DFT results

Within r2SCAN, VCrIr6 in P4/mmm, no. 123 is found to have a net magnetization of 0.21 μB per atom.

Within WC, Co5Ni in Cmmm, no. 65 (+1.6% axial strain in the [100] direction) is found to have a net magnetization of 1.47 μB per atom.

Within PBEsol+SOC, Mn5Rh in P4/mmm, no. 123 is found to have a net magnetization of 3.10 μB per atom.

IrCo8 in I4/mmm, no. 139 was studied in r2SCAN-L, where its net magnetization equals 1.58 μB per atom.

Within PBEsol, Fe2Co5 in Immm, no. 71 is found to have a net magnetization of 1.84 μB per atom.

Within LDA, Fe3Ni5 in P4/mmm, no. 123 (at 6 GPa) is found to have a net magnetization of 1.31 μB per atom.

Within optPBE-vdW, Fe2Ni7 in P-62m, no. 189 is found to have a net magnetization of 1.04 μB per atom.

Mg2RuFeO6 in R3 (R3 order with 54% unlike pairs) was studied in PBEsol (remark: doubtful), where its net magnetization equals 0.20 μB per atom.

MnN2O2 in P-3m1, no. 164 was studied in rSCAN, where its net magnetization equals 0.60 μB per atom.

IrNi7 in Fm-3m, no. 225 was studied in PBEsol, where its net magnetization equals 0.53 μB per atom.

neptunium tetrabromide (NpBr4) in I41/amd, no. 141 (biaxially strained by +1.5% in the (100) plane) was studied in optB86b-vdW+U+SOC, where its net magnetization equals 0.40 μB per atom.

Mn2O3 in Ia-3 was studied in r2SCAN, where its net magnetization equals 1.60 μB per atom.